DFT results

Within r2SCAN+rVV10, AlMe2(OiPr) adsorbed on bare anatase TiO2(101) (coverage 0.86 per nm², intact) is found to have a Q_Bader(adsorbate), net of 0.20 e and a ΔE_vac on adsorption of -0.32 eV. Within rev-vdW-DF2, SiCl2OC(CH3)(CHC(CH3)(O)) adsorbed on Ni/Si-terminated NiSi(010) (axes b < a < c) is found to have an adsorbate net charge from Bader charge analysis of -1.68 e, an adsorption-induced work function change at a coverage of one adsorbate per 1.73 nm² of -0.34 eV and a largest harmonic frequency of the adsorbed species of 3037 cm-1. Sc(CH3C(O)CHC(CH2)O) adsorbed on Sc/Si-terminated ScSi(010) (axes c < a < b) was studied in rev-vdW-DF2, where its adsorbate net charge from Bader charge analysis equals -1.03 e, its adsorption-induced work function change at a coverage of one adsorbate per 1.16 nm² equals 0.26 eV and its largest harmonic frequency of the adsorbed species equals 3077 cm-1. Within rev-vdW-DF2, atomic C coadsorbed with 3.9 preadsorbed N atoms per nm² on Ru(0001) (1.02 nm² cell) (remark: the layer rearranges into a higher form than its reference, and a lower one may exist; the search may have missed a lower arrangement of the layer) is found to have an adsorbate net charge from Bader charge analysis of -0.60 e, a ΔWF on adsorption of 0.16 eV and a largest harmonic frequency of the adsorbed species of 599 cm-1. Within rev-vdW-DF2, Ir(CO)2 adsorbed on Si-terminated IrSi(011) (axes b < a < c) is found to have an adsorbate net charge from Bader charge analysis of -0.41 e, an adsorption-induced work function change at a coverage of one adsorbate per 1.57 nm² of 0.13 eV and a largest harmonic frequency of the adsorbed species of 2015 cm-1. MeSH adsorbed on Co(0001), with a full layer of H in fcc hollows (coverage 1.19 per nm², intact) was studied in r2SCAN+rVV10, where its Q_Bader(adsorbate), net equals 0.04 e, its adsorbate-induced work-function shift, Δφ equals -0.31 eV and its size of the Hirshfeld-partitioned spin moment on the adsorbed species equals 0.02 μ_B. Within r2SCAN+rVV10, atomic Cl adsorbed on bare WC(0001), ending in W (coverage 1.14 per nm²) is found to have a Q_Bader(adsorbate), net of -0.63 e, an adsorbate-induced work-function shift, Δφ of -0.34 eV and a size of the Hirshfeld-partitioned spin moment on the adsorbed species of 0.00 μ_B. Within rev-vdW-DF2, star-C4 adsorbed on Ni-terminated δ-Ni2Si(100) (axes b < a < c) (star-C4: three bare carbon atoms around a fourth) (remark: the surface itself rearranges) is found to have an adsorbate net charge from Bader charge analysis of -2.91 e, an adsorption-induced work function change at a coverage of one adsorbate per 1.05 nm² of 0.26 eV and a largest harmonic frequency of the adsorbed species of 1196 cm-1.